crystal, symmetry, system, method, remark, gap between the layers (at 8.7% shear strain) [Å], gap between the layers (at 9.6% shear strain) [Å], gap between the layers (at 10.5% shear strain) [Å], gap between the layers (at 14% shear strain) [Å]
zirconium disulphide, "P-3m1, no. 164", "1T polytype, shear on the (0001) plane along [2-1-10], all other stress components relaxed", r2SCAN+rVV10, "the indices depend on the axes' setting, which may be turned 180° about c from the usual one", 3.049, 3.058, 3.072, 3.107